Calculations on ordinary oxygen site in the vicinity of the interface of amorphous HfO₂ on amorphous InGaZn₄O₇ (2.0 Å into the amorphous InGaZn4O7 from interface 2, total charge +1, reaction: O-H → H on another O, sought towards the channel's middle) with HISS (remark: one path at one site in one model; the reactants have a lower arrangement; not checked against measurements) yield a ΔE‡ (forward) of 0.94 eV and a reaction energy of -0.30 eV.
With RPBE, we obtain for V_O defect in the interface region of a-SiO₂ on a-InGaZnO₄, interface model 2 (2.3 Å into the amorphous InGaZnO4 from interface 1, total charge 0, reaction: the O vacancy + H2 → 2 H on its cations) (remark: one path at one site in one model; not checked against measurements) a ΔE‡ (forward) of 0.93 eV, an E_TS − E_FS of 1.46 eV and a reaction energy of -0.53 eV.